Simulation summary

SrOs2O6(10-11) slab (P-31m), 13.6 Å thick | PBEsol | E_surf: 0.81 J m-2